First-principles data

* iron dichloride (R-3m), two-dimensional structure, 1 layer thick: GGA-PBEsol magnetic moment 1.33 μB/atom
* FeCo4ZnO8 (R3m): PBE+U magnetic moment 1.34 μB/atom